Calculated properties

the aqueous conversion of [Ca(C2H7O7P2)(H2O)5]⁺ (capped trigonal prismatic, singlet, ligand bound by 2 phosphoryl O, protonated at alcohol O and phosphoryl O ×3) to [Ca(C2H7O7P2)(H2O)6]⁺ (square antiprismatic, singlet, ligand bound by 2 phosphoryl O, protonated at alcohol O and phosphoryl O ×3), balanced by liquid water; ligand, in any protonation state: 1-hydroxyethane-1,1-diphosphonate | ωB97M-V/SMD//B3LYP-D4 with 12 explicit outer waters and a learned potential's vibrations (remark: not checked against measurements; unsure by about 10 kJ/mol) | standard Gibbs energy change (ΔG°, 25 °C): 31.0 kJ mol⁻¹